Compound	Symmetry	Functional	r2SCAN spin splitting at the valence band maximum [meV]	Rashba spin-orbit coupling strength at the top of the valence band in r2SCAN [eV Å]	r2SCAN spin splitting at the conduction band minimum [meV]	Rashba parameter at the conduction band minimum (r2SCAN) [eV Å]	ΔE_valley (VBM, r2SCAN) [meV]
BaCaSn	Pnma	r²SCAN with spin-orbit coupling	0.000	0.00	0.000	0.00	0.000
Na2HgO2	I4/mmm	r²SCAN with spin-orbit coupling	0.000	0.00	0.000	0.00	0.000
thorium(IV) tungstate	I4/m, no. 87	r²SCAN with spin-orbit coupling	0.000	0.00	0.000	0.00	0.000
TaOAt2	C2/m, no. 12	r²SCAN with spin-orbit coupling	0.000	0.00	0.000	0.00	0.000
lithium bismuthate	C2/m, no. 12	r²SCAN with spin-orbit coupling	0.000	0.00	0.000	0.00	0.000
BeCuTlSe2	Cmme, no. 67	r²SCAN with spin-orbit coupling	0.000	0.00	0.000	0.00	0.000
KScTe2	R-3m	r²SCAN with spin-orbit coupling	0.000	0.00	0.000	0.00	0.000